First-principles data

With PBEsol, we obtain for ordered In₀.₈Ga₀.₂P₀.₆As₀.₄ (#160) (uniaxially strained by -1.5% along [11-20]) an atomic volume of 25.2 A^3/atom.
Calculations on Nb₃MoS₈ (#160) with rVV10 yield an atomic volume of 19.6 A^3/atom.
With LDA, we obtain for NaZr₂BiTe₂ (#166) (pressure: 3 GPa) an atomic volume of 25.3 A^3/atom.
With PBEsol, we obtain for Ag2HgCl2Br2 (C2) an atomic volume of 28.9 A^3/atom.
With PBEsol, we obtain for Zr₂C (#164) an atomic volume of 16.9 A^3/atom.
Calculations on Ca₂PdNiZn (#44) (pressure: 5 GPa) with PBEsol yield an atomic volume of 18.4 A^3/atom.
With PBEsol+D3, we obtain for ordered GaP₀.₈Sb₀.₂ (#44) (biaxial ε_∥ = +0.5%, (100) plane) an atomic volume of 21.8 A^3/atom.
With vdW-DF3-opt1, we obtain for Ti₂MoPd (#123) an atomic volume of 15.3 A^3/atom.
Calculations on TiIrGe (#194) with r²SCAN+D3(BJ)+SOC yield an atomic volume of 14.6 A^3/atom.
With PET-OMat-S (machine-learned potential), we obtain for TiNb₂ (#194) an atomic volume of 18.2 A^3/atom.
Calculations on KLiGeF₆ (#149) with PET-MAD-S 1.6 (machine-learned potential) yield an atomic volume of 14.3 A^3/atom.
With PBEsol, we obtain for LaYCN₂O₂ (#156) an atomic volume of 15.0 A^3/atom.